- hexagonal Ag1 Zn6 Zr2 in P6/mmm: SevenNet-0 (machine-learned potential) volume 17.0 Å³ per atom
- triclinic Ir1 Li3 O4 in P-1, neutral missing oxygen atom (VO) (next to 2 Ir and 4 Li), relative to the pure elements, supercell of 32 atoms: HSE06 (remark: doubtful: it includes the strain energy of another functional's geometry) E_f 3.05 eV
- tetragonal Ni1 Ti1 Zr2 in P4mm, (110) face, film 6.5 angstroms in thickness: r2SCAN surface energy γ 1.70 J m-2
- monoclinic Al2 Ba3 Ge4 in C2/m, (010) face, film 8.7 angstroms in thickness: TASK WF 2.67 eV
- tetragonal Al1 Ca1 Zn3 in I4mm: LDA electronic density of states near the Fermi level (within about 0.2 eV) 0.423 states/eV per atom
- monoclinic Ag4 Ca3 Mg7 in C2/m, lead-on-magnesium substitution (PbMg) (site 4 of 4), 1-in-21 replacement: r2SCAN+rVV10 substitution energy E_sub -0.41 eV
- o-SiP2 in Pnma, two-dimensional structure, 2 layers thick: r2SCAN+rVV10 E_vac − E_CBM 4.24 eV
- TiPt2Ga in Pmmn: optPBE-vdW electronic density of states near the Fermi level (within about 0.4 eV) 0.591 states/eV per atom
- tetragonal Te4 Zr5 in I4/m, (101) face, film 14.3 angstroms in thickness: r2SCAN+SOC (remark: doubtful: it includes the strain energy of another functional's geometry) surface energy γ 1.21 J m-2
- monoclinic Br1 Ca1 O1 in C2/m, two-dimensional structure, 1-layer-thick film: HSE06+D3 ⟨d_NN⟩ 2.248 Å, thickness between the outermost atoms 6.108 Å, unit-cell edge length a 4.417 Å, lattice parameter b 6.361 Å
- monoclinic Ga2 S1 Se1 Te1 in Cm, (010) face, film 3.9 angstroms in thickness: LDA computed bandgap energy 2.01 eV
- Fe2CoPt in I-4m2, (100) surface, 5.4 Å film: PBEsol WF 4.77 eV
- B11 TiAu in P4/nmm, Na substituting for Ti, 1 in 16: HSE12 electronic density of states near the Fermi level (within about 0.4 eV) 0.418 states/eV per atom
- orthorhombic Ge1 Mo1 Pt2 Si2 in Pmc21: r2SCAN volume 15.1 Å³ per atom
- trigonal As2 In6 P1 Sb3 in P3m1, sulfur-on-phosphorus substitution (SP), 1-in-4 replacement: PBEsol substitution energy E_sub -0.37 eV
- tetragonal Ba1 Ge1 N4 Sn1 Sr1 in I-4: PBEsol bulk modulus 98 GPa
- Ba2AgIn7 in P-4m2, neutral In vacancy (site 4 of 5), 30-atom cell, from the pure elements: r2SCAN (remark: doubtful: a label or description may not fit the structure that was computed) E_f 1.00 eV
- monoclinic O10 Sn1 Ti2 Zn2 Zr1 in Cm: BLYP electron band mass 3.97 m0
- MnPt2Zn8 in Immm, (010) surface, 10.5 Å film: PBEsol (remark: not the ground state) surface energy γ 1.09 J m-2
- tetragonal Al3 Au4 Ca2 In1 in P-4m2, neutral interstitial calcium (Ca_{i}), relative to the pure elements, supercell of 30 atoms: PBEsol (remark: doubtful) E_f 1.80 eV
- tetragonal Fe1 Ni2 Rh1 in I4/mmm: HSE06 computed bandgap energy 0.00 eV
- monoclinic Mo1 S3 Se1 V1 in Cm: vdW-DF3-opt1 electronic density of states near the Fermi level (within about 0.4 eV) 0.552 states/eV per atom
- FeCoPt3Ni4 in Cm: HSE06 computed bandgap energy 0.00 eV
- ZrCuSiAs-type LaZnAsO, antimony-on-arsenic substitution (SbAs), dopant: Sb, 12.5%: HSE06 unit-cell edge length a 4.113 Å, c-axis lattice parameter 9.192 Å, average bond length at the dopant site (4 nearest neighbors) 2.701 Å, relative change in volume per atom 1.603 %